DFT results

ClTeY (space group Pmmn) by r2SCAN+rVV10 shifted to the HSE06 gap → refractive index at 589 nm (along a) 2.53, refractive index at 589 nm (along b) 2.89, refractive index at 589 nm (along c) 2.30
C4H8Cl2O2Sn (space group P21/c) by r2SCAN+rVV10 shifted to the HSE06 gap → refractive index at 589 nm (at 3° from c) 1.66, refractive index at 589 nm (nearly perpendicular to the bc plane) 1.69, refractive index at 589 nm (along b) 1.73
AgFeO8S2 (space group C2/m) by r2SCAN+U shifted to the HSE06 gap → refractive index at 589 nm (at 7° from b) 1.85, refractive index at 589 nm (at 11° from a) 1.87, refractive index at 589 nm (at 8° from c) 1.93
Ag2SeTe3Y2 (space group Cm) by r2SCAN+rVV10 shifted to the HSE06 gap → refractive index at 589 nm (at 13° from c) 3.55, refractive index at 589 nm (at 13° from a) 3.65, refractive index at 589 nm (along b) 3.65